At the r2SCAN on HSE06 geometries level, Al at the Ga position next to B at the Ga position in wurtzite gallium nitride (P63mc) (charge +1, spin 1/2, about Cs symmetry, nucleus: Ga with 4 N at 1.93 to 2.05 Å, 5.23 Å from the atom with the most spin, mean of 2 alike) shows a quadrupole coupling eQVzz/h of ⁶⁹Ga of 24.1 MHz and a net spin on the atom (in its Voronoi cell) of 0.001 electrons.